First-principles data

At the DFT-HSE06 level, the point defect O_i in monoclinic Al2GeO6Sr in No. 15 shows a (2+/+) CTL above the VBM of 0.42 eV, a (2+/+) CTL below the CBM of 5.19 eV, a (+/0) CTL above the VBM of 0.53 eV, a (+/0) CTL below the CBM of 5.08 eV, a (0/2-) CTL above the VBM of 2.86 eV and a (0/2-) CTL below the CBM of 2.75 eV. At the DFT-r2SCAN level, a chemically disordered alloy of BaZr0.238Sn0.762O3 in No. 221 shows a mean nearest-neighbor Zr–O bond distance of 2.09 Å and a mean nearest-neighbor Sn–O bond distance of 2.07 Å.